PBEsol+SOC gives FeCo5 (space group P4/mmm) an electronic DOS in a window of about ±0.2 eV centered on the Fermi energy of 1.061 states/eV per atom, a maximum spin magnetic moment on a single atom of 2.420 μB and a magnitude of the largest atomic orbital magnetic moment of 0.074 μB.
PBEsol gives a (100)-oriented surface of La4Cu2O (space group I4/mmm) (9.8 Å film) an electronic DOS in a window of about ±0.2 eV centered on the Fermi energy of 1.091 states/eV per atom.